BaSnZnSb2 in Cmc21; DFT-HSE06; bulk modulus B0 35 GPa
V2CuS4 in Imm2, at 20 GPa; OFR2; DOS within ~0.2 eV of EF 0.600 states/eV per atom
ZrIrCoAl in F-43m; SevenNet-l3i5 (machine-learned potential) (remark: without LO-TO splitting); top zone-centre optical mode 194 1/cm
arsenopyrite-type FeAsTe; PBE0; calculated direct band gap 2.454 eV